With r2SCAN+rVV10, we obtain for TiO$_{2}$(112) [I4$_{1}$/amd] deposited on tetragonal BaSrTi$_{2}$O$_{6}$(110) [perovskite (100)] a work per unit area to separate the interface into two free surfaces of 1.59 J/m2, a shortest interatomic distance across the interface of 1.84 Å and a dipole-induced potential shift at the interface of 1.23 eV.
Calculations on α-W(110) deposited on tetragonal Nb$_{4}$O$_{5}$(100) with r2SCAN+rVV10 yield a work per unit area to separate the interface into two free surfaces of 4.00 J/m2, a shortest interatomic distance across the interface of 2.03 Å and a contact potential of 0.822 eV.